DFT results

| Compound | Space group | Method | Remark | Energy of mixing from SrHg2InBi and SrHg2InSb in the C2/m structure [meV/atom] |
|---|---|---|---|---|
| BiIn2Hg4Sr2Sb | Cm, #8 | LDA (VWN) | doubtful: it includes the strain energy of another functional's geometry | 1.045 |